DFT results

compound; symmetry; system; theory; net magnetic moment [μB/atom]
monoclinic NiCu; #12; (001) surface, 8.5 Å thick layer; vdW-DF-cx; 0.1